Simulation summary

r2SCAN gives the hexagonal ditungsten nitride (0001) surface (P6₃/mmc) an E_vac − EF of 5.73 eV.

PBEsol gives the tetragonal TiZn₂Ge (111) surface (P4/mmm) an E_vac − EF of 4.54 eV.

r2SCAN predicts that the trigonal ZnAl₂ (101̄0) surface (P3̄m1) has an E_vac − EF of 4.27 eV.

r2SCAN predicts that the tetragonal Zr₃Si₂ (100) surface (P4/mbm) has an E_vac − EF of 3.63 eV.

r2SCAN gives the (110) surface of Ca2Zn5Si (Amm2) an E_vac − EF of 3.80 eV.

r²SCAN+rVV10 predicts that the hexagonal YRh₂ (112̄2) surface (P6₃/mmc) has an E_vac − EF of 3.79 eV.

r²SCAN+rVV10 gives the orthorhombic La₅Bi₄Se (011) surface (Immm) an E_vac − EF of 3.19 eV.

r²SCAN+rVV10 gives the monoclinic niobium triselenide (102̄) surface (P2₁/m) an E_vac − EF of 4.77 eV.

r2SCAN predicts that the monoclinic Pd₈Au₂Hg (112) surface (C2/m) has an E_vac − EF of 5.17 eV.

r2SCAN predicts that the monoclinic cobalt distannide (110) surface (C2/m) has an E_vac − EF of 4.27 eV.

r2SCAN gives the tetragonal Mo₄Cr₃ (001) surface (I4/mmm) (no spin) an E_vac − EF of 3.80 eV.

r2SCAN predicts that the (11-22) surface of Zr5Al3N (P63/mcm) has an E_vac − EF of 3.57 eV.

r2SCAN gives the tetragonal BaCo₂Ge₂ (001) surface (I4/mmm) an E_vac − EF of 1.32 eV.

r2SCAN gives the rhombohedral Zr₂Nb₃Re (022̄1) surface (R3̄m) an E_vac − EF of 3.88 eV.

PBEsol gives the tetragonal La₂InO₂ (103) surface (I4/mmm) an E_vac − EF of 2.71 eV.

r2SCAN predicts that the hexagonal titanium arsenide (101̄0) surface (P6₃/mmc) has an E_vac − EF of 4.38 eV.

r2SCAN predicts that the orthorhombic Sr₄Ru₃O₁₀ (100) surface (Cmce) has an E_vac − EF of 2.00 eV.

r2SCAN predicts that the monoclinic Zr₄TiN₅ (101) surface (C2/m) has an E_vac − EF of 2.24 eV.

r²SCAN+rVV10 gives the orthorhombic Sc₅As₄Se (105) surface (Immm) an E_vac − EF of 3.81 eV.

r2SCAN predicts that the hexagonal SrIn₃ (0001) surface (P6₃/mmc) has an E_vac − EF of 3.26 eV.

r2SCAN gives the (11-21) surface of LaNi2Al3 (P6/mmm) (no spin) an E_vac − EF of 3.69 eV.

r2SCAN gives the cubic Nb₃As (111) surface (Pm3̄n) an E_vac − EF of 3.72 eV.

PBEsol gives the tetragonal Sc₂Co₅GaB₂ (111) surface (P4/mbm) (no spin) an E_vac − EF of 3.91 eV.

r2SCAN gives the (11-20) surface of W2Al (P-3m1) an E_vac − EF of 4.88 eV.

r2SCAN gives the (101) surface of TmMnGe (Pnma) an E_vac − EF of 3.30 eV.

LDA gives the hexagonal BaPdZn (0001) surface (P6₃/mmc) an E_vac − EF of 2.16 eV.

r2SCAN predicts that the tetragonal MnGaGe (001) surface (P4/nmm) has an E_vac − EF of 4.78 eV.

r2SCAN gives the monoclinic Ca₂MgCu₂ (101) surface (C2/c) an E_vac − EF of 3.24 eV.

r2SCAN predicts that the orthorhombic DyPdCd₂ (130) surface (Cmcm) has an E_vac − EF of 3.88 eV.

r2SCAN gives the orthorhombic YWC₂ (101) surface (Pnma) an E_vac − EF of 2.70 eV.

r2SCAN predicts that the monoclinic Hg₈Cd₇RhO₁₆ (120) surface (C2/m) has an E_vac − EF of 3.86 eV.

r²SCAN+rVV10 gives the orthorhombic GeSbTe₂Se (150) surface (Cmc2₁) an E_vac − EF of 4.98 eV.